Computed values

Task: estimate the r²SCAN+rVV10 shifted to the HSE06 gap result for Li$_2$BaSiSe$_4$ [I$\bar{4}$2m].
Answer: direct absorption edge (α = 1 μm⁻¹) 4.03 eV, calculated absorption threshold measured from the band-gap energy 1.21 eV, direct absorption edge (α = 10 μm⁻¹) 4.43 eV, direct optical absorption coefficient α at λ = 589 nm 0.00 per μm and theoretical maximum power conversion efficiency of a 0.5 μm thick solar cell from direct absorption 0.5 %

Q: What does r2SCAN meta-GGA give for CuPd$_2$Se$_4$ [Fd$\bar{3}$m]?
A: The volume per atom is 20.4 Å3/atom.

Q: What does r2SCAN meta-GGA give for La4CS3 [P2/c]?
A: The σ$_{abs}$/V for a small spherical nanoparticle in water at λ = 400–700 nm is 14 μm²/μm³ and the σ$_{abs}$/V for a small spherical nanoparticle in water at λ = 700–1350 nm is 23 μm²/μm³.

Task: estimate the r2SCAN meta-GGA result for Zr$_4$P$_3$S [R$\bar{3}$m].
Answer: volume per atom 18.6 Å3/atom